Within r2SCAN+U, monoclinic Tl2InPuBr6 (space group P21/c) is found to have an occupation n_6s per Tl atom of 2.0, a centroid of the occupied Tl 6s PDOS (E_VBM = 0) of -4.13 eV, an occupation n_6p per Tl atom of 0.7, an occupation n_5s per In atom of 1.9, a centroid of the occupied In 5s PDOS (E_VBM = 0) of -2.37 eV and an occupation n_5p per In atom of 0.8.

Within r2SCAN+rVV10, AgSnTeSe4 (space group Imma) is found to have a reflectance at 450 nm of 48 %, a reflectance at 550 nm of 45 %, a reflectance at 633 nm of 43 % and a reflectance at 650 nm of 43 %.